compound	symmetry	system	theory	result
CaMgSSe	Amm2	-1.2% strain applied along the [010] axis	hybrid DFT (HSE06)	calculated energy band gap 3.6 eV
Al2NP	R3m	-	hybrid DFT (HSE06)	incompressibility 124 GPa